Simulation summary

r2SCAN meta-GGA gives a C dangling bond (backed by three Si, a C adatom over a second-layer C) with added H near the interface of SiO2 on the polar faces of 4H-SiC (model 2) (0.4 Å into a-SiO2 from interface 1, SiO2/4H-SiC(0001) (Si face)) (remark: one site in one model; a lower structure may be missing; the same calculation in HSE06 missed its lab check) a binding energy (positive if bound) relative to a free H atom (charge 0 before and after) of 4.61 eV, a binding energy (positive if bound) relative to a free H atom (Fermi level at mid-gap of 4H-SiC) of 3.86 eV and a binding energy (positive if bound) relative to a free H atom (Fermi level at the CBM of 4H-SiC) of 4.61 eV.

HISS predicts that a Si dangling bond (backed by two Si and one O) with added H near the interface of SiO2 on Si(001) (model 3) (distance from interface 2 into the Si: 0.8 Å) (remark: one site in one model; a lower structure may be missing; the same calculation in HSE06 missed its lab check) has a binding energy (positive if bound) relative to a free H atom (charge 0 before and after) of 3.40 eV, a binding energy (positive if bound) relative to a free H atom (Fermi level at the VBM of Si) of 2.72 eV, a binding energy (positive if bound) relative to a free H atom (Fermi level at mid-gap of Si) of 3.40 eV and a binding energy (positive if bound) relative to a free H atom (Fermi level at the CBM of Si) of 3.40 eV.